Simulation summary

Compound & Symmetry & Case & Functional & Remark & Result \\
\hline
zinc-blende GaP & F-43m & defect pair of silicon on the gallium site and silicon on the gallium site, charge 0, Cs symmetry, local vibrational mode: the 4th highest of 6, shared by the defect's Si and Si & DFT (r2SCAN) & the structure may be metastable in r2SCAN & isotope shift of the harmonic wavenumber (³⁰Si in place of ²⁸Si at both of the defect's Si) -9.4 cm-1 \\
cyclo[CH2CHCHCH2CHCHCHCH] adsorbed on Al/Cu-terminated θ-CuAl2(101) & - & - & rev-vdW-DF2 & this method missed its lab check; the surface itself rearranges & adsorption energy (negative if bound) -1.12 eV; formation energy (against CH4(g) and H2(g)) 8.33 eV \\